Simulation summary

Compound  Symmetry  Case  Theory  Remark  Result
ErY<sub>3</sub>Cr<sub>16</sub>P<sub>4</sub>  P6/mmm, hexagonal  -  DFT (PBE)  -  mean atomic volume 15 A^3/atom
ordered Ba<sub>0.5</sub>Sr<sub>0.5</sub>HfO<sub>3</sub>  P4/mmm, tetragonal  biaxially strained by -2% in the (001) plane  DFT (PBE)  doubtful  harmonic mean of the directional hole effective masses 1.257 m_e